First-principles data

| Compound | System | Functional | Remark | Result |
|---|---|---|---|---|
| bond scission of adsorbed IrF<sub>3</sub> that gives IrF<sub>2</sub>* and F* on iridium (100) | - | harmonic transition-state theory on optB88-vdW//rev-vdW-DF2 | the same calculation in rev-vdW-DF2 missed its lab check on barriers; further bonds break past the saddle | log10 of the rate constant of the forward reaction in s⁻¹ at 200 °C 9.7; log10 of the rate constant of the forward reaction in s⁻¹ at 300 °C 10.4; log10 of the rate constant of the forward reaction in s⁻¹ at 400 °C 10.9; log₁₀(k_−1/s⁻¹), reverse step, per site with θ = 1 for each reacting adsorbate, T = 300 °C 4.8 |
| the reaction Ru(Me-amd)2(CO)2* → Ru(Me-amd)(CO)2* + Me-amd* on Ru(10-15) precovered with 5.9 NH per nm² | 1.69 nm² cell, Me-amd: N,N'-dimethylacetamidinate | harmonic transition-state theory on rev-vdW-DF2 | this method missed its lab check on clean surfaces' barriers; the layer rearranges into a higher form than its reference, and a lower one may exist; the search may have missed a lower arrangement of the layer; may be too fast, as any rise to the separated fragments isn't counted | log10 of the rate constant of the forward reaction in s⁻¹ at 200 °C 9.1; log10 of the rate constant of the forward reaction in s⁻¹ at 300 °C 9.8; log10 of the rate constant of the forward reaction in s⁻¹ at 400 °C 10.2; log10 of the reactive sticking coefficient at 300 °C, neglecting site blocking by the layer 0.0 |